Simulation summary

We ran r²SCAN on orthorhombic SrCuIn$_5$ (No. 63) (spin polarization neglected) and found that its volumetric mass density is 6.71 g/cm³, its crystal binding energy relative to isolated atoms is 2.83 eV/atom and its DOS at the Fermi level is 0.269 per eV per atom.
We ran r²SCAN on trigonal InAlSn (No. 143) and found that its volumetric mass density is 5.39 g/cm³, its crystal binding energy relative to isolated atoms is 3.05 eV/atom and its DOS at the Fermi level is 0.29 per eV per atom.
When α-quartz SiO$_2$ is calculated with r²SCAN, the volumetric mass density is 2.64 g/cm³, the E$_{hull}$ (compound itself excluded from the hull) is -429 meV per atom and the crystal binding energy relative to isolated atoms is 6.44 eV/atom. Experimentally, it has a density of 2.65 g/cm³ (β-quartz (low-temperature form, trigonal), 293 K) and a cohesive energy of 434 kcal/mol (quartz).
We ran r2SCAN+U on orthorhombic MnAlF$_7$ (No. 59) and found that its volumetric mass density is 2.61 g/cm³ and its E$_{hull}$ (compound itself excluded from the hull) is 24 meV per atom.
We ran r2SCAN+rVV10 on rhombohedral WPN$_3$ (No. 160) and found that its volumetric mass density is 8.38 g/cm³, its crystal binding energy relative to isolated atoms is 5.44 eV/atom and its DOS at the Fermi level is 0.211 per eV per atom.
When monoclinic Zr$_2$TiO$_6$ (No. 14) is calculated with r²SCAN, the volumetric mass density is 5.42 g/cm³, the E$_{hull}$ (compound itself excluded from the hull) is 44 meV per atom and the crystal binding energy relative to isolated atoms is 7.24 eV/atom.
When triclinic CuZr$_2$MoN$_4$ (No. 2) is calculated with r²SCAN, the volumetric mass density is 6.72 g/cm³, the E$_{hull}$ (compound itself excluded from the hull) is 131 meV per atom and the crystal binding energy relative to isolated atoms is 6.09 eV/atom.
When trigonal MnSc$_2$HfSe$_6$ (No. 164) is calculated with r2SCAN+rVV10, the volumetric mass density is 5.61 g/cm³, the E$_{hull}$ (compound itself excluded from the hull) is 42 meV per atom and the crystal binding energy relative to isolated atoms is 5.07 eV/atom.
We ran r2SCAN+rVV10 on tetragonal Ag$_2$Ti(BF$_4$)F$_7$ (No. 81) and found that its volumetric mass density is 4.00 g/cm³, its E$_{hull}$ (compound itself excluded from the hull) is 44 meV per atom and its crystal binding energy relative to isolated atoms is 4.33 eV/atom.
When orthorhombic Ba$_2$NiPdNH (No. 47) is calculated with r²SCAN, the volumetric mass density is 6.53 g/cm³, the E$_{hull}$ (compound itself excluded from the hull) is 75 meV per atom, the crystal binding energy relative to isolated atoms is 3.87 eV/atom and the DOS at the Fermi level is 0.38 per eV per atom.
When Sr3LaScN4 (P1) is calculated with r²SCAN, the volumetric mass density is 4.81 g/cm³, the E$_{hull}$ (compound itself excluded from the hull) is 33 meV per atom and the crystal binding energy relative to isolated atoms is 4.78 eV/atom.
We ran r2SCAN+rVV10 on triclinic Mg$_2$MoSe$_3$ (No. 2) and found that its volumetric mass density is 5.05 g/cm³ and its crystal binding energy relative to isolated atoms is 4.06 eV/atom.
We ran r2SCAN+rVV10 on trigonal Ni$_2$GaAlS$_5$ (No. 164) and found that its volumetric mass density is 3.82 g/cm³, its E$_{hull}$ (compound itself excluded from the hull) is 11 meV per atom and its crystal binding energy relative to isolated atoms is 4.35 eV/atom.
When monoclinic Ge$_2$WO$_7$ (No. 14) is calculated with r2SCAN+rVV10, the volumetric mass density is 7.35 g/cm³, the E$_{hull}$ (compound itself excluded from the hull) is 54 meV per atom and the crystal binding energy relative to isolated atoms is 5.67 eV/atom.
We ran r²SCAN on tetragonal ZnTa$_2$N$_4$ (No. 91) and found that its volumetric mass density is 9.66 g/cm³, its E$_{hull}$ (compound itself excluded from the hull) is 149 meV per atom and its crystal binding energy relative to isolated atoms is 6.09 eV/atom.
When rhombohedral ordered Mg$_{0.5}$Hg$_{0.5}$O (No. 166) is calculated with r2SCAN+rVV10, the volumetric mass density is 8.12 g/cm³ and the crystal binding energy relative to isolated atoms is 3.80 eV/atom.
When rhombohedral CoGe$_7$ (No. 166) is calculated with r²SCAN, the volumetric mass density is 6.00 g/cm³, the E$_{hull}$ (compound itself excluded from the hull) is 40 meV per atom, the crystal binding energy relative to isolated atoms is 3.97 eV/atom and the DOS at the Fermi level is 0.13 per eV per atom.
We ran r²SCAN on hexagonal Ga$_2$HfO$_5$ (No. 194) and found that its volumetric mass density is 7.08 g/cm³, its E$_{hull}$ (compound itself excluded from the hull) is 287 meV per atom and its crystal binding energy relative to isolated atoms is 5.72 eV/atom.
When tetragonal Sr$_2$HfZn (No. 123) is calculated with r²SCAN, the volumetric mass density is 4.50 g/cm³, the E$_{hull}$ (compound itself excluded from the hull) is 244 meV per atom, the crystal binding energy relative to isolated atoms is 2.74 eV/atom and the DOS at the Fermi level is 0.78 per eV per atom.
We ran r²SCAN on Ti4Ni4Si7 (I4/mmm) and found that its volumetric mass density is 5.39 g/cm³, its E$_{hull}$ (compound itself excluded from the hull) is -12 meV per atom, its crystal binding energy relative to isolated atoms is 5.39 eV/atom and its DOS at the Fermi level is 0.51 per eV per atom.
When tetragonal Nd$_2$V$_3$O$_{10}$ (No. 139) is calculated with r²SCAN, the volumetric mass density is 5.57 g/cm³, the E$_{hull}$ (compound itself excluded from the hull) is 172 meV per atom and the DOS at the Fermi level is 0.24 per eV per atom.
When orthorhombic ScNiAs (No. 62) is calculated with r2SCAN+rVV10, the volumetric mass density is 6.59 g/cm³, the crystal binding energy relative to isolated atoms is 5.17 eV/atom and the DOS at the Fermi level is 0.049 per eV per atom.
We ran GGA-PBEsol on rhombohedral Ti$_4$Mn$_4$Al (No. 148) and found that its volumetric mass density is 6.20 g/cm³, its E$_{hull}$ (compound itself excluded from the hull) is 63 meV per atom and its DOS at the Fermi level is 1.02 per eV per atom.
When BaNiS2 (Cmcm) is calculated with r2SCAN+rVV10, the volumetric mass density is 4.59 g/cm³, the E$_{hull}$ (compound itself excluded from the hull) is 34 meV per atom and the crystal binding energy relative to isolated atoms is 4.77 eV/atom. As measured, BaNiS2 (tetragonal, P4/nmm) has a density of 4.93 g/cm³ (single crystal, from cell volume, X-ray).